First-principles data

At the DFT-PBEsol level, polar orthorhombic (space group No. 29) HfO2 co-substituted with La (6.25% of cation sites) and Al (6.25% of cation sites) plus compensating O-site vacancies (3.12% of O sites) (unstressed, one Hf28La2Al2O62 special quasi-random structure, single-domain, long axis labelled 1, positive 3 along the polarization relative to the fluorite parent phase) (remark: not checked against measurements; the polar phase is strongly distorted) shows a piezoelectric constant e33 of -1.49 C m⁻², a piezoelectric constant e31 of -1.10 C m⁻², a piezoelectric constant e32 of -1.68 C m⁻², a piezoelectric constant e15 of -0.17 C m⁻² and a piezoelectric constant e24 of 0.72 C m⁻².
According to ωB97M-V//ωB97X-D3(BJ), gaseous Mo(SiMe3)F5 (name: pentafluoro(trimethylsilyl)molybdenum) (remark: spin-contaminated; lacks the spin-orbit correction; the neutral has a lower form) has an E_anion(relaxed, weakly bound fragments) − E_anion(neutral geometry) of -1.38 eV.
According to r2SCAN+rVV10, wurtzite AlN with Hf replacing Al at the 180° domain wall on (21-30) (an IDB* broken by a kink at every 2.5 cells, which steps forward by shifting these kinks along, carrying one defect of charge +1 on every 82 Å² of wall) (remark: not checked against measurements; uncorrected for its images' field, which can attract the wall) has a binding energy between defect and domain wall, Eb > 0 for attraction of 0.025 eV and an absolute value of the defect energy difference between the two domains of 0.000 eV.
According to B2GP-PLYP-D3(BJ)//ωB97X-D3(BJ), the gas-phase dissociative ionization e⁻ + ZnI → Zn⁺ + I + 2 e⁻ (remark: not checked against measurements) has a thermochemical threshold at 0 K of 10.37 eV.
According to PBEsol ΔSCF on r2SCAN+rVV10 geometries, an N atom (in a molecule with no bond to the surface; bonded to 2 C and Si; accepting an H bond from O) of intact adsorbed SiMe3(NMe2) on (OH + H)/Si(100)-(2×1) (one pair per dimer, all OH on one side of the row) (at a coverage of 0.85/nm²) (remark: not checked against measurements) has an EB(N 1s) − EB(N 1s of N bonded to 2 C and one Si in SiMe3(NMe2) gas) of -0.17 eV.
According to r2SCAN+rVV10//rev-vdW-DF2, the reaction Rh(Me-amd)* + O* → Rh(CH3NC(CH3)NCH2)* + OH* on Rh(111) (Me-amd: N,N'-dimethylacetamidinate) (remark: this method puts whole depositions too far uphill; the slab's lower magnetic state isn't used) has a ΔE of reaction with adsorbates at infinite separation of -0.17 eV.
According to r2SCAN ΔSCF on r2SCAN+rVV10 geometries, a surface O atom (bonded to H and 2 Al; donating an H bond to O; 2.5 Å below the adsorbate-free surface's top heavy atom) beside intact adsorbed WF6 on a-Al2O3 functionalized with OH at 7.2 groups/nm² (at a coverage of 0.90/nm²) (remark: its lab check passed, but had no case like this; one small patch, and a learned potential made the glass; the surface is metastable, as it has a lower form; a bond of the surface opens) has an O 1s binding energy (referenced to the vacuum level of the adsorbate-free surface, calibrated to one measured line) of 538.00 eV, an O 1s relative binding energy (substrate line set to zero) of 1.97 eV, an initial-state part of BE(O 1s) − BE(substrate O 1s) of 1.39 eV and a final-state contribution to the O 1s core-level shift relative to the substrate peak of 0.58 eV.
According to transition-state theory on rev-vdW-DF2//r2SCAN+rVV10 (no better than guessing on published processes), the initial uptake of MoCl5 after the inhibitor trimethylamine (100 Pa; a full layer wherever it stays) on pristine W(110) compared with an amorphous Si3N4 surface carrying 4.3 NH2 and 4.3 NH groups per nm² (P_prec = 10 Pa) (remark: this method missed its lab check on sticking probabilities; first steps on ideal surfaces, not a film's selectivity; one patch of a glass that a learned potential made; the slab has a lower form; this approach missed its lab check on selectivity; uptake on Si3N4 may be too high; uptake on W(110) is rough) has a log10 of the uptake rate ratio of W(110) to Si3N4 at 250 °C of 0.0 and a log10 of the uptake rate ratio of W(110) to Si3N4 at 400 °C of 0.5.
At the transition-state theory on optB88-vdW//r2SCAN+rVV10 level, the reaction [C2H3O2]* + Zr(NMe2)4 → NMe2* + [C2H3O2]Zr(NMe2)3* (Zr(NMe2)4 = tetrakis(dimethylamido)zirconium) at a full inhibitor layer of acetic acid (bound by AcOH + OH* → C2H3O2* + H2O; 4.5 per nm²), less one molecule per cell, on hydroxylated monoclinic ZrO2(-111), with 4.5 bridging OH per nm² (1.33 nm² cell, gas at 10 Pa) (remark: not checked against measurements; from a constrained structure, not a true saddle; in the adsorbed product the ligand only bridges to the surface; the constraint may raise the top; the product can fall back, so it assumes a further step that takes 1 s; with estimated vibrations) shows a log10 of the net turnover frequency in s⁻¹ at 150 °C, neglecting competing reactions of -13.1, a log10 of the net turnover frequency in s⁻¹ at 250 °C, neglecting competing reactions of -14.7 and a log10 of the net turnover frequency in s⁻¹ at 350 °C, neglecting competing reactions of -15.7.
At the scalar-relativistic PBE0 level, the Si–Br pair (neutral atoms, isolated) (lowest-energy state found, with respect to the isolated atoms) (remark: not checked against measurements) shows a pair potential V(r) at r = 0.2 Å of 9266.6 eV, a pair potential V(r) at r = 0.25 Å of 5772.3 eV, a pair potential V(r) at r = 0.3 Å of 3748.9 eV, a pair potential V(r) at r = 0.35 Å of 2548.1 eV, a pair potential V(r) at r = 0.4 Å of 1809.6 eV and a pair potential V(r) at r = 0.45 Å of 1334.5 eV.
According to ωB97M-V//PBE0-D3(BJ), the gas-phase reaction Cr(CO)5(CNMe) → Cr(CO)4(CNMe) + CO (CNMe: methyl isocyanide) (remark: this method missed its lab check) has a BDE_298 of 159.9 kJ/mol, a Gibbs energy change on reaction at 298 K and 1 bar of 105 kJ/mol, a Gibbs energy change on reaction at 500 K and 1 bar of 67 kJ/mol and a Gibbs energy change on reaction at 700 K and 1 bar of 30 kJ/mol.
At the RPBE//r2SCAN+rVV10 level, the reaction 1/2 H2(g) → H(surface) on initially bare RuAl(110), after adsorbing 1.0 H per nm² (1.00 nm² cell) (remark: r2SCAN+rVV10 missed its lab check; r2SCAN+rVV10's magnetism here may be an artefact) shows a mean energy change of the reaction on going from zero to this coverage of -0.51 eV.
At the PBE0-D3(BJ)//ωB97X-D3(BJ) level, F⁺ fragment ion production via e⁻ + SiFBr2 → SiBr2 + F⁺ + 2e⁻ in the gas phase (remark: not checked against measurements) shows a thermochemical threshold at 0 K of 22.06 eV.
At the B2GP-PLYP-D3(BJ)//ωB97X-D3(BJ) level, the gas-phase dissociative electron attachment e⁻ + MoCp(allyl)(CO)2 → Mo(allyl)(CO)2⁻ + Cp (remark: not checked against measurements) shows a thermochemical threshold at 0 K of 3.14 eV.
At the ωB97M-V//ωB97X-D3(BJ) level, loss of F⁻ from gaseous IrH2F⁻ to give IrH2 (remark: not checked against measurements) shows a dissociation energy (T = 0 K) of 3.00 eV.
At the r2SCAN+rVV10 level, the reaction [C5H7O2]* + Hf(NMe2)4 → NMe2* + [C5H7O2]Hf(NMe2)3* (Hf(NMe2)4 = tetrakis(dimethylamido)hafnium) at a full inhibitor layer of acetylacetone (enol) (bound by Hacac → C5H7O2* + ½ H2; 3.4 per nm²) on clean TiN(100) (A = 1.78 nm² per cell) (remark: not checked against measurements; from a constrained structure, not a true saddle; its electronic state is in doubt) shows a reaction barrier from the adsorbed state of 3.62 eV.